{"formula": "Fe6AlB2", "sg": "Immm", "xc": "PBEsol", "average phonon-limited current spin polarization [%]": 78, "largest phonon-limited transport spin polarisation along any direction [%]": 81, "magnitude of the mean phonon-limited current spin polarization [%]": 78, "lowest principal resistivity ρ_min at 300 K (phonon scattering only) [μΩ·cm]": 41.18}
{"formula": "PuNi3-type ThFe3", "xc": "PBEsol", "average phonon-limited current spin polarization [%]": 54, "largest phonon-limited transport spin polarisation along any direction [%]": 76, "magnitude of the mean phonon-limited current spin polarization [%]": 54, "lowest principal resistivity ρ_min at 300 K (phonon scattering only) [μΩ·cm]": 70.00}
{"formula": "Fe3Ge", "sg": "Pm-3m", "xc": "PBEsol", "average phonon-limited current spin polarization [%]": 37, "largest phonon-limited transport spin polarisation along any direction [%]": 37, "magnitude of the mean phonon-limited current spin polarization [%]": 37, "lowest principal resistivity ρ_min at 300 K (phonon scattering only) [μΩ·cm]": 23.71}
{"formula": "Fe2Pt3Al", "sg": "Cmmm", "xc": "PBEsol", "average phonon-limited current spin polarization [%]": 86, "largest phonon-limited transport spin polarisation along any direction [%]": 90, "magnitude of the mean phonon-limited current spin polarization [%]": 86, "lowest principal resistivity ρ_min at 300 K (phonon scattering only) [μΩ·cm]": 8.67}
{"formula": "Co21In2B6", "sg": "Fm-3m", "xc": "PBEsol", "average phonon-limited current spin polarization [%]": 81, "largest phonon-limited transport spin polarisation along any direction [%]": 81, "magnitude of the mean phonon-limited current spin polarization [%]": 81, "lowest principal resistivity ρ_min at 300 K (phonon scattering only) [μΩ·cm]": 64.00}
{"formula": "Fe4CoAl2", "sg": "R-3m", "xc": "PBEsol", "average phonon-limited current spin polarization [%]": 23, "largest phonon-limited transport spin polarisation along any direction [%]": 70, "magnitude of the mean phonon-limited current spin polarization [%]": 23, "lowest principal resistivity ρ_min at 300 K (phonon scattering only) [μΩ·cm]": 25.56}
{"formula": "WMo2MnB4", "sg": "Amm2", "xc": "PBEsol", "average phonon-limited current spin polarization [%]": -14, "largest phonon-limited transport spin polarisation along any direction [%]": 23, "magnitude of the mean phonon-limited current spin polarization [%]": 14, "lowest principal resistivity ρ_min at 300 K (phonon scattering only) [μΩ·cm]": 23.07}
{"formula": "Ti2NiBe3", "sg": "R-3m", "xc": "PBEsol", "average phonon-limited current spin polarization [%]": -35, "largest phonon-limited transport spin polarisation along any direction [%]": 40, "magnitude of the mean phonon-limited current spin polarization [%]": 35, "lowest principal resistivity ρ_min at 300 K (phonon scattering only) [μΩ·cm]": 38.84}
{"formula": "Fe8Co", "sg": "I4/mmm", "xc": "PBEsol", "average phonon-limited current spin polarization [%]": 35, "largest phonon-limited transport spin polarisation along any direction [%]": 36, "magnitude of the mean phonon-limited current spin polarization [%]": 35, "lowest principal resistivity ρ_min at 300 K (phonon scattering only) [μΩ·cm]": 7.02}
{"formula": "Fe13Ir3", "sg": "P4/mmm", "xc": "PBEsol", "average phonon-limited current spin polarization [%]": 11, "largest phonon-limited transport spin polarisation along any direction [%]": 20, "magnitude of the mean phonon-limited current spin polarization [%]": 11, "lowest principal resistivity ρ_min at 300 K (phonon scattering only) [μΩ·cm]": 14.87}
{"formula": "MnPd7", "sg": "Fm-3m", "xc": "PBEsol", "average phonon-limited current spin polarization [%]": 44, "largest phonon-limited transport spin polarisation along any direction [%]": 44, "magnitude of the mean phonon-limited current spin polarization [%]": 44, "lowest principal resistivity ρ_min at 300 K (phonon scattering only) [μΩ·cm]": 7.29}
{"formula": "Cu2Sb-type manganese aluminum germanide", "xc": "PBEsol", "average phonon-limited current spin polarization [%]": 90, "largest phonon-limited transport spin polarisation along any direction [%]": 94, "magnitude of the mean phonon-limited current spin polarization [%]": 90, "lowest principal resistivity ρ_min at 300 K (phonon scattering only) [μΩ·cm]": 39.12}